formula & case & functional & remark & barrier height from the adsorbed reactant to the transition state [eV] \\
\hline
the reaction Ti(N(CH3)2)2Cl2* → Ti(N(CH3)2)Cl2* + N(CH3)2* on Si-terminated C54-TiSi2(111) precovered with 8.8 Si per nm² & 1.36 nm² cell & RPBE//rev-vdW-DF2 & DFT didn't follow the whole path; the reactant is unbound in this method, so this means little & 0.35 \\